Computed values

PBEsol run on Li2SnGeSe3S (Cm, #8) finished: Debye temperature derived from elastic moduli = 215.0 K
PBEsol run on Zr6C (P-31m, #162) finished: Debye temperature derived from elastic moduli = 330.4 K
PBEsol run on IrAg2Cu3 (P2/m, #10) finished: Debye temperature derived from elastic moduli = 288.5 K
HSE06 run on ZrAuAl2 (P4/mmm, #123) finished: Debye temperature derived from elastic moduli = 369.4 K
PBEsol run on WV3C4 (Amm2) finished: Debye temperature derived from elastic moduli = 430.1 K
optPBE-vdW run on Si5Sn (P3m1, #156) finished: Debye temperature derived from elastic moduli = 464.1 K
PBEsol run on Nb5Ru (Cmmm, #65) finished: Debye temperature derived from elastic moduli = 362.4 K
PBEsol run on Y4PNS2 (P2/m, #10) finished: Debye temperature derived from elastic moduli = 466.8 K